Computed values

| compound | case | functional | remark | energy shift of the bands in cation layer 7 upon defect formation (E_F set to zero) [eV] | energy shift of the bands in cation layer 8 upon defect formation (E_F set to zero) [eV] |
|---|---|---|---|---|---|
| ferroelectric o-phase (Pca21) Hf0.5Zr0.5O2 (001) layer between two grounded Mo (110) contacts | 8-cation-plane ordered-alloy film, bcc Mo electrodes strained to the film's in-plane lattice, abrupt monodomain model, P referenced to cubic fluorite, P pointing up (bottom to top), one O interstitial between cation planes 2 and 3 counted from the bottom, 1 per 79 Å², charge-neutral supercell, layers numbered from the interface P points away from | r2SCAN+rVV10 | not checked against measurements | -0.02 | 0.00 |